Crystal, Functional, E_mig [eV]
P hopping along Si¹⁺-O-Si²⁺ at a rough Si(001)/SiO2 interface (across 19: Si-O-Si 146°), "HSE06 (VASP, on relaxed structures, arrangements: 3, force limit: 0.15)", 0.56
"H hopping along Si⁰-Si²⁺-O at a Si(001)/SiO2 interface, model A (entry 20: Si-Si 2.36 Å, Si-O-Si 139°)", PET-MAD (a learned potential), 1.62